PBE-1/2 gives BaBeSiO4 (P63) a difference between the minimum direct gap and the fundamental gap in PBE-1/2 of 0.08 eV.